Crystal, Space group, Method, Remark, Energy of mixing from Nb3Au and Nb3Al in the Pm-3n structure [meV/atom]
Al1 Au1 Nb6, Pm-3, PET-MAD-S 1.6 (machine-learned potential), doubtful: the cell and its end members may not have kept one structure, -13.75